Crystal	System	Theory	Remark	N 1s binding energy shift vs. N bound to 2 C and Hf in gaseous TEMAH [eV]
a-InGaZnO4 with OH coverage of 6.9 nm⁻²	N atom (in C6H17HfN2O; bonded to 2 C and Hf, and to Ga of the surface) of the adsorbed product of the step O-Hf(NEtMe)3* + H2O → O-Hf(NEtMe)2(OH)* + HNEtMe (earlier: Hf(NEtMe)4 binds at O-H and loses NEtMe as HNEtMe), surface concentration Γ = 0.86 nm⁻²	HSE06 ΔSCF on r²SCAN+rVV10 geometries	not checked against measurements; one small patch, and a learned potential made the glass; the surface is metastable, as it has a lower form; the product may have lower forms	0.18